| Formula | Symmetry | Case | Functional | Remark | Effective mass of electrons [mₑ] |
|---|---|---|---|---|---|
| BiSbNb$_{2}$Cl$_{16}$ | C2, no. 5 | - | PBE | - | 2.25 |
| ordered BaSi$_{0.5}$Ge$_{0.5}$O$_{3}$ | P2$_{1}$, no. 4 | - | PBEsol | - | 0.43 |
| ordered GaAl$_{0.5}$In$_{0.5}$O$_{3}$ | R3, no. 146 | - | LAK | - | 0.29 |
| BiSbTe$_{3}$ | R-3m, no. 166 | two-dimensional structure, 3 layers | PBE+D3(BJ) | - | 0.08 |
| PbAlGaO$_{4}$ | Cc, no. 9 | - | LDA | - | 1.04 |
| ordered Cd$_{0.75}$Hg$_{0.25}$Cl$_{1.25}$Br$_{0.75}$ | Cm, no. 8 | two-dimensional structure, 1 layer | PBE+D3(BJ) | - | 0.76 |
| Se$_{2}$S$_{7}$ | P1, no. 1 | - | rev-vdW-DF2 | doubtful: the result may have an error that comes from the set-up or the analysis | 0.99 |
| Ba3Zr2TiO9 | P-3m1 | - | PBE | - | 0.66 |
| PbSnS2 | P21/m | sheet, 3 layers | LDA | doubtful: the cells may differ in a second way, such as a distortion that only some of them made, so their differences needn't come from the stated change | 0.23 |
| W$_{2}$PN$_{3}$ | Cm, no. 8 | - | PBEsol | - | 0.60 |
| ordered MgSi$_{0.5}$Ge$_{0.5}$As$_{2}$ | I-4, no. 82 | - | PBEsol | doubtful | 0.11 |
| ordered Ba$_{1.5}$Sr$_{0.5}$ZrO$_{4}$ | Amm2, no. 38 | - | PBEsol | doubtful | 0.52 |
| B$_{6}$C$_{3}$Se$_{2}$S | - | two-dimensional structure | PBEsol | - | 0.47 |
| Lu4MgHgS8 | F-43m | - | PBE+D3(BJ) | - | 0.18 |
| ZrNCl | R-3m, no. 166 | two-dimensional structure, 2 layers | r²SCAN | - | 0.54 |
| ordered Sc$_{0.5}$In$_{0.5}$N | C2/m, no. 12 | - | LDA | - | 0.45 |